Calculated properties

According to hybrid DFT (HSE06), KAgMnCl6 in P312 has an electron band mass of 4.61 m₀.
According to DFT (r2SCAN), NaCu2VS4 in P-42m (+2.4% uniaxial deformation along [110]) has an electron band mass of 2.87 m₀.
According to DFT (LDA), AgF2H in R-3m has an electron band mass of 0.53 m₀.
At the GLLB-SC level, InGaAl8As4P6 in Pm (+1.5% (001) biaxial strain, out-of-plane dimension fixed) (remark: doubtful) shows an electron band mass of 0.35 m₀.
At the DFT (r2SCAN) level, Fr3KBr4 in Cmmm shows an electron band mass of 0.36 m₀.
At the DFT-PBEsol level, BaSbO3 in C2/m (+2.25% uniaxial strain along [001], other dimensions held) shows an electron band mass of 0.26 m₀.
According to hybrid DFT (HSE06), Ga2B2P3Sb in R3m ((0001) in-plane biaxial strain of +3%) has an electron band mass of 0.22 m₀.
At the HSE06+D3 level, C2Cl3N in Cmc21 (pressurized to 3 GPa) shows an electron band mass of 1.11 m₀.
According to r2SCAN+D3(BJ), LiIrS2 in P-3m1 has an electron band mass of 0.57 m₀.
According to vdW-DF2, MgCd6Te7 in R3m has an electron band mass of 0.06 m₀.
According to mBJ, Sc2GeO4 in Fd-3m has an electron band mass of 1.28 m₀.
According to mBEEF, Rb3CoH6 in Fm-3m has an electron band mass of 0.77 m₀.
According to optB88-vdW, C6H8N2O2 in P21/c ((001) in-plane biaxial strain of +2.4%) (remark: doubtful: the cell may not be fully relaxed) has an electron band mass of 2.92 m₀.
At the DFT (LDA) level, C4H5N3O2 in P1 (remark: doubtful) shows an electron band mass of 2.82 m₀.
At the HSEsol level, PbZn2O3 in Immm shows an electron band mass of 0.81 m₀.
At the DFT (r2SCAN) level, SrTiAs2O8 in C2/c (remark: doubtful) shows an electron band mass of 1.54 m₀.
According to DFT (r2SCAN), Cd2SSe in P3m1 (sheared by +3.38% between the [11-20] and [1-100] axes) has an electron band mass of 0.12 m₀.
According to TASK, anti-Ruddlesden-Popper Sr4Sb2O has an electron band mass of 0.26 m₀.
According to GLLB-SC, CdHgZn2Te4 in Pm has an electron band mass of 0.06 m₀.
According to DFT (r2SCAN), MgZn2Cl6 in C2/m ((001) in-plane biaxial strain of -1.5%) (remark: doubtful) has an electron band mass of 0.46 m₀.
At the GLLB-SC level, Mg3Cd3S4Se2 in P3m1 ((0001) in-plane biaxial strain of -3%) shows an electron band mass of 0.24 m₀.
At the DFT (r2SCAN) level, HgZn4Te5 in R3m (-1% uniaxial deformation along [0001]) shows an electron band mass of 0.08 m₀.
According to DFT-PBEsol, K2Cd2STeSe in Cm (+0.75% biaxial strain in the (001) plane) has an electron band mass of 0.19 m₀.
According to DFT (r2SCAN), Cs3K2AuBi2 in R-3m (sheared by +3.6% between the [0001] and [11-20] axes) has an electron band mass of 0.18 m₀.
At the DFT-PBEsol level, Tl2SnBr6 in Fm-3m shows an electron band mass of 0.24 m₀.
At the DFT (r2SCAN) level, Rb2SnSe2O8 in R-3m shows an electron band mass of 0.59 m₀.
According to DFT (r2SCAN), InSc4N5 in I4/m has an electron band mass of 0.52 m₀.
According to rev-vdW-DF2, Mg2ZnCdO4 in P1 (P1 order) has an electron band mass of 0.24 m₀.
According to hybrid DFT (HSE06), B2SbAs in Cm (+3% uniaxial strain along [100]) has an electron band mass of 0.29 m₀.
At the DFT (r2SCAN) level, CuTaVO6 in P-1 (P-1 chemical order, 67% hetero-pairs) (remark: not the ground state; doubtful) shows an electron band mass of 2.53 m₀.
According to vdW-DF-cx, AgAuB2S4 in I-4 has an electron band mass of 0.38 m₀.
At the hybrid DFT (HSE06) level, Na2SrSe2 in P-3m1 ((11-20) in-plane biaxial strain of -2%) shows an electron band mass of 0.24 m₀.